## wurtzite Zn0.67Mg0.33O with Y on 4.17% of the cation sites and compensating vacancies on 2.08% of the cation sites, stress-free, one quasi-random Zn29Mg16Y2O48 cell, uniform polarization reversal through the layered hexagonal structure
DFT-PBEsol results
remark: the same calculation in r2SCAN+rVV10 missed its lab check; real films switch at far lower fields
intrinsic coercive field from the path's steepest slope (forward): 9.1 MV/cm
intrinsic coercive field from the path's steepest slope (backward): 8.1 MV/cm

## OH-terminated amorphous HfO$_{2}$ (6.7 OH nm⁻²), C atom (bonded to H, 2 C and Zr; one of 5 alike) of intact adsorbed ZrCp(NMe2)3, adsorption density 0.84 nm⁻²
HSE06 ΔSCF on r2SCAN+rVV10 geometries results
remark: not checked against measurements; one small patch, and a learned potential made the glass; a bond of the surface opens
core-level C 1s binding-energy shift (relative to C bonded to H, 2 C and Zr in gaseous ZrCp(NMe2)3): -0.52 eV

## N at the Mo(110)/α-quartz SiO$_{2}$(0001) coincidence interface with O-terminated SiO$_{2}$, Γ = 1/1.19 atoms/nm², 17:6 interface supercell, twisted by 4.7°, SiO$_{2}$ lattice strained -0.9% and -4.3%
DFT-r2SCAN results
remark: not checked against measurements; an idealized interface, with no sites tried inside the SiO2; the partner has distorted
segregation energy from an interstitial site in bulk Mo (negative if bound) (most stable site): -1.70 eV

## bond scission of adsorbed SiHCl$_{2}$ that gives SiHCl* and Cl* on nickel (111)
RPBE//rev-vdW-DF2 results
remark: not checked against measurements
reaction energy (each species adsorbed separately): -0.41 eV

## CH$_{3}$I on N-terminated ε-TaN(10-11)
rev-vdW-DF2 results
remark: this method missed its lab check on binding energies
harmonic free energy of adsorption at 10 Pa (200 °C): -0.36 eV
harmonic free energy of adsorption at 10 Pa (300 °C): -0.14 eV
harmonic free energy of adsorption at 10 Pa (400 °C): 0.08 eV

## antipolar orthorhombic (Pbca) HfO2 with Sr on 6.25% of the cation sites and compensating vacancies on 3.12% of the O sites, with the dopants filling adjacent cation planes in turn, normal to the polar phase's b axis, stress-free, Hf30Sr2O62 cell
HSE06 on r2SCAN+rVV10 geometries results
remark: not checked against measurements
energy relative to the polar Pca21 phase: -20.3 meV per formula unit

## GaN(0001)-(2×2) with N_ad atoms on an otherwise H-covered surface, reaction NH2* + H* → NH3(g) (recombinative desorption) at an adatom and the nearest rest atom (N-H and Ga-NH2), in-plane supercell area 1.05 nm²
transition-state theory on HSE06-D3(BJ)//r2SCAN+rVV10 results
remark: r2SCAN+rVV10 missed its lab check on barriers; the products lie above the transition state
log10 of the rate constant of crossing the barrier in s⁻¹ (700 °C): 2.9
log10 of the rate constant of crossing the barrier in s⁻¹ (900 °C): 4.6
log10 of the rate constant of crossing the barrier in s⁻¹ (1100 °C): 5.7

## amorphous SiOCN with 11% H and one added Li atom, charge state 0, averaged over cells
r2SCAN+rVV10 on r2SCAN geometries results
remark: not checked against measurements; the glass is a bond-switching model; charge or spin leaves the guest in some cells
barrier to migrate 10 Å from its lowest site: 1.34 eV

## 4H-SiC [P63mc], F on C's site, on the quasi-cubic site of C, net spin 1 μB at charge 0 and 0 μB at charge -1, in a metastable form at charge -1
HISS results
mass-weighted displacement ΔQ between the charge states (0/-1): 1.25 amu^½ Å
largest displacement of an atom between the charge states (0/-1): 0.17 Å

## surface reaction CH$_{3}$C(O)CC(CH$_{3}$)O* + O* ⟶ CH$_{3}$C(O)CC(CH$_{2}$)O* + OH* on the Ir(211) slab
RPBE//rev-vdW-DF2 results
remark: not checked against measurements
reaction energy (each species adsorbed separately): 0.89 eV

## interstitial H in non-crystalline Ga-Zn oxide of metal ratio Ga:Zn = 1:1, H bound to a pair of Zn atoms at distances of 1.58 and 1.80 Å, q = -1, no O closer to H than the one at 2.59 Å
DFT-r2SCAN results
remark: a learned potential made the glass; this method's wavenumbers just missed their lab check
highest harmonic wavenumber of H: 1743 cm-1
Bader charge of H: -0.42 e

## O-precovered Ru(0001) (θ_O = 0.25 ML, hcp hollows, 2×2) with F adsorbed at 4.0 atoms/nm², reaction F(g) → F(surface), 1.01 nm² slab cell
r2SCAN+rVV10 results
remark: this method missed its lab check
mean reaction energy (from zero up to this coverage): -4.04 eV